According to r2SCAN meta-GGA, Sb substituting for Si at the coincidence interface of Si-terminated CoSi2(111) with Si-terminated 3C-SiC(111) (substituting for Si 1.0 Å from the interface plane, one solute atom per 1.10 nm², matched at 9:13 surface cells, rotated by 13.9°, SiC strained by 1.5% and 1.5%) (remark: not checked against measurements; an idealized interface, with no sites tried inside the SiC) has a segregation energy from a substitutional site in bulk CoSi2 (negative if bound) of -0.27 eV.

At the r2SCAN+rVV10 level, one Li atom on a free-standing 1H-MoSe₂ sheet with an O impurity on one Se site of the upper surface (at the saddle point for penetration through the sheet) shows a height above the sheet's mid-plane of -0.40 Å, a Bader charge of Li of 0.80 e, a Hirshfeld moment of Li of 0.03 μB, a net spin moment of 1 μB, a shortest Li-Mo distance of 2.21 Å and a shortest Li-Se distance of 2.31 Å.

According to r2SCAN + Landauer transport, substitutional Mn (Si site) at the (110) twin boundary of NiSi in the MnP structure (solute concentration per unit boundary area: 2.94 nm⁻²) (remark: this method missed its lab check on pure metals' clean boundaries; what a magnetic solute adds depends strongly on the functional; may not be converged) has a specific resistance of one spin channel alone (spin up) of 3.23 fΩ m² and a specific resistance of one spin channel alone (spin down) of 3.37 fΩ m².

According to r2SCAN+rVV10, a slab model of the monoclinic HfO₂ (1̄11) surface (P21/c, free-standing, 2 cation layers) (per face and per 44 Å² cell: 4 O exchanged, each for 2 F) (remark: not checked against measurements; it may have no barrier to the lower form; only metastable; the k-mesh can miss a band edge) has an ionisation energy (mean of both faces) of 10.06 eV, an electron affinity (mean of both faces) of 4.58 eV and a theoretical band gap (counting any surface states) of 5.48 eV.

According to r2SCAN meta-GGA, an O atom (of a hydroxyl; neighbours In at 2.20 Å (which has 5 O), In at 2.26 Å (5 O), In at 2.36 Å (4 O); H at 0.972 Å; 0.97 Å from the defect) at an O vacancy holding two H (charge +2; as one H on metal and a hydroxyl; the missing O was bonded to 2 In and 2 Zn; nearest metals In at 2.0 Å, Zn at 2.2 Å, In at 2.4 Å, Zn at 2.7 Å and Zn at 3.1 Å) in a-InGaZnO (In:Ga:Zn = 3:1:1) (remark: such values missed their lab check; a learned potential made the glass) has a quadrupole coupling C_Q of ¹⁷O of -5.04 MHz and a field-gradient asymmetry η of 0.45.

According to PBEsol on HSE06 geometries, a substitutional yttrium impurity at the silicon site in alpha-quartz silica (P3₂21) (charge +1, spin 1, about C1 symmetry, nucleus: O with 2 Si at 1.61 Å, 5.17 Å from the atom with the most spin) (remark: a lower, rearranged state exists) has an isotropic ¹⁷O hyperfine coupling a of -0.49 MHz, an axial ¹⁷O hyperfine coupling b (A∥ = a + 2b) of -8.79 MHz, a quadrupole coupling eQVzz/h of ¹⁷O of -4.57 MHz and a net spin on the atom (in its Voronoi cell) of 0.104 electrons.

According to r2SCAN meta-GGA, an O atom (neighbours Ga at 1.83 Å (which has 4 O), Ga at 1.85 Å (4 O), Ga at 2.12 Å (5 O); 3.38 Å from the defect) at an O vacancy holding one H (charge -1; as H on metal; the missing O was bonded to 3 Ga; nearest metals Ga at 1.8 Å, Ga at 1.9 Å, Ga at 2.4 Å, Ga at 3.3 Å and Ga at 3.6 Å) in Ga₂O₃ in the amorphous state (remark: such values missed their lab check; a learned potential made the glass; metals trap two of the electrons, and in HSE06 such forms are almost never as stable as charge +1) has a quadrupole coupling C_Q of ¹⁷O of 4.89 MHz and a field-gradient asymmetry η of 0.49.

According to r2SCAN + harmonic transition-state theory, a C dangling bond (backed by three Si) near the interface of SiO2 on the polar faces of 4H-SiC (0.8 Å into the 4H-SiC from interface 2, the C face, (000-1), of 4H-SiC against SiO2, total charge 0, reaction: C-H + H2O → C-OH + H2) (remark: one path at one site in one model; only H's modes are counted, with one too many at the saddle; no tunnelling; not checked against measurements) has a kinetic isotope effect on the forward rate, hydrogen over deuterium (at 125 °C) of 2.0, a kinetic isotope effect on the forward rate, hydrogen over deuterium (at 400 °C) of 1.4, a kinetic isotope effect on the reverse rate, hydrogen over deuterium (at 125 °C) of 0.8 and a kinetic isotope effect on the reverse rate, hydrogen over deuterium (at 400 °C) of 1.0.

At the r2SCAN with HSE06 band edges level, a substitutional selenium impurity at the silicon site in beta-molybdenum disilicide (remark: an unsure finite-size correction; a charge may not be stable; such peaks were too low in GaN; this method missed its lab check on levels) shows an emission peak if radiative (electron capture at charge +2) of 0.21 eV.

According to PBE0-D3(BJ)//ωB97X-D3(BJ), the gas-phase dissociative ionization e⁻ + HfEtCl3 → HfEtCl2 + Cl⁺ + 2 e⁻ (remark: not checked against measurements) has a thermochemical threshold energy at 0 K of 18.37 eV.

At the RPBE-D3//r2SCAN+rVV10 level, Cl adatom on clean β-Si₃N₄(101̄0) (coverage of 0.76 nm⁻²) (remark: not checked against measurements) shows an adsorption energy (negative if bound) of -4.61 eV and an adsorption energy (against half a free Cl2 molecule) of -3.31 eV.

At the DFT (PBEsol) level, randomly placed interstitial B atoms in W (Im-3m) (6.0 per 100 lattice sites) shows a root-mean-square displacement of the atoms from their lattice sites of 0.16 Å, a largest principal strain against the perfect crystal at equal volume (in any cell, uncertain by up to 2 points) of 1.0 % and a mean number of W neighbors of an interstitial of 6.

At the r2SCAN-D4//ωB97X-D3(BJ) level, gas-phase ligand exchange between Si(CH₃)₄ and AlH₃ to form SiH(CH₃)₃ and AlH₂(CH₃) (remark: not checked against measurements) shows an activation enthalpy at 298 K (from separated reactants, singlet path) of 73.3 kJ/mol.

According to B3LYP-D4/C-PCM, TS1 of Ga(OH)₂(H₂O)-PH₂ + H2O (Ga–P scission, NH₃-assisted, aqueous, GaP cluster model) (3 further explicit waters, etchant at 1 mol/L, hydrolysis; at this point: H transfer) has a Ga-P distance (bond to the leaving group) of 2.377 Å and a magnitude of the imaginary frequency of 548 cm-1.

At the transition-state theory on r2SCAN+rVV10 level, the reaction As (second layer) + Si (top layer) → As (top layer) + Si (second layer) (direct exchange between the top two layers; the two bonded atoms swap places directly, with no adatom or vacancy to help) on clean Si(001)-2×1, strained by +1.5% in its plane (2.44 nm² cell) (remark: not checked against measurements; a bare dimer is flat rather than buckled in some state; its electronic state is in doubt; on this stretched face a flat dimer may be lower) shows a log10 of the rate constant of crossing the barrier in s⁻¹ (400 °C) of 4.2, a log10 of the rate constant of crossing the barrier in s⁻¹ (600 °C) of 6.2, a log10 of the rate constant of crossing the barrier in s⁻¹ (800 °C) of 7.4 and a log10 of the rate constant of crossing the barrier in s⁻¹ (1000 °C) of 8.2.

According to HSE06 hybrid DFT, a silicon monovacancy in 4H-silicon carbide (4H polytype, charge -3, spin 1/2, on the quasi-cubic site of Si, about Cs symmetry, nucleus: C with 3 Si at 1.83 to 1.84 Å, with the most spin) has a principal ¹³C hyperfine value (smallest in size) of 57.3 MHz, a principal ¹³C hyperfine value (middle in size) of 57.3 MHz, a principal ¹³C hyperfine value (largest in size) of 231 MHz and a core-polarization part of the isotropic ¹³C hyperfine coupling of -66.5 MHz.

According to scalar-relativistic r2SCAN, an isolated system of one neutral carbon atom and one neutral arsenic atom (lowest electronic state found, positive when As carries the partial positive charge) has a dipole moment (1.5 Å apart) of 1.18 D.

At the rev-vdW-DF2 level, vtms adsorbed on Al-terminated θ-CuAl2(001) (vtms: vinyltrimethylsilane, SiC5H12) shows a zero-point energy change on adsorption of -0.01 eV, a net Bader charge on the adsorbate of -1.40 e, a work function change on adsorption (one adsorbate per 1.46 nm²) of -0.05 eV and a highest harmonic wavenumber of the adsorbate of 3014 cm-1.

According to harmonic transition-state theory on rev-vdW-DF2, the Langmuir–Hinshelwood step MoF₅* + AlH₃F* → MoHF₅* + AlH₂F* on Mo(110) (remark: this method missed its lab check on barriers; only an estimate, as no saddle converged; a reactant or product has no intact minimum) has a log10 of the backward rate constant in s⁻¹ (300 °C, per site at unit coverages) of 2.3.

At the RPBE//rev-vdW-DF2 level, the reaction Zn(iPr-amd)(C2H5)* → Zn(C2H5)* + iPr-amd* on Co(0001) (iPr-amd: N,N'-diisopropylacetamidinate) (remark: this method puts whole depositions too far uphill) shows a reaction energy (each species adsorbed separately) of -0.60 eV.

At the r2SCAN meta-GGA level, an O atom (bonded to 3 In and 1 Zn; 3.17 Å from the defect) at an O vacancy (charge 0; the missing O was bonded to 2 In and 1 Ga; nearest metals In at 1.7 Å, In at 2.3 Å, Ga at 2.4 Å, Ga at 3.1 Å and Zn at 3.5 Å) in a-InGaZnO (In:Ga:Zn = 3:1:2) (remark: such values missed their lab check; a learned potential made the glass; it may ionize in a larger cell) shows a quadrupole coupling C_Q of ¹⁷O of 3.35 MHz and a field-gradient asymmetry η of 0.10.

According to B2GP-PLYP-D3(BJ)//ωB97X-D3(BJ), the gas-phase dissociative electron attachment e⁻ + GeHMeCl → GeHMe⁻ + Cl (remark: not checked against measurements) has a thermochemical threshold energy at 0 K of 2.38 eV.

According to r2SCAN+rVV10//rev-vdW-DF2, NH₃(ads) → NH₂(ads) + H(ads) on Ir(111) at a NH precoverage of 7.8 nm⁻² (simulation cell of 1.03 nm² in the surface plane) (remark: the same calculation in rev-vdW-DF2 missed its lab check on clean surfaces' barriers) has an activation barrier from the adsorbed reactant of 1.21 eV, a reverse activation barrier from the separately adsorbed products of 0.95 eV, an energy of the transition state relative to the gas-phase reactant of 0.34 eV and an energy of the transition state less that on the clean surface, both relative to the gas of 0.41 eV.

According to RPBE//rev-vdW-DF2, the reaction CH3C(CH2)CH2* → CH3C(CH)CH2* + H* on Al-terminated RuAl(100) has an activation barrier from the adsorbed reactant of 1.47 eV.